Simulation summary

Task: estimate the r²SCAN result for the (001) surface of Nb2O5 [P41212] (on: cation) (remark: with the H2O split).
Answer: Ead of H2O on a metal(loid) cation -1.10 eV and E_ads(H2O) − E_ads(NH3) on a metal or metalloid ion 0.02 eV

Q: What does r²SCAN give for the ordered Zr0.0625Ti0.9375O2 (101) surface [I-4m2] (on: cation)?
A: The Ead of H2O on a metal(loid) cation is -1.01 eV, the Ead of NH3 on a metal(loid) cation is -1.22 eV and the E_ads(H2O) − E_ads(NH3) on a metal or metalloid ion is 0.22 eV.

Q: What does r2SCAN+U give for the brookite TiO2 (210) surface [Pbca] (on: cation)?
A: The Ead of H2O on a metal(loid) cation is -1.20 eV, the Ead of NH3 on a metal(loid) cation is -1.28 eV and the E_ads(H2O) − E_ads(NH3) on a metal or metalloid ion is 0.09 eV.

Task: estimate the r2SCAN+U result for the (10-12) surface of MnAs2O6 [P-31m] (on: cation).
Answer: Ead of H2O on a metal(loid) cation -1.06 eV, Ead of NH3 on a metal(loid) cation -1.32 eV and E_ads(H2O) − E_ads(NH3) on a metal or metalloid ion 0.25 eV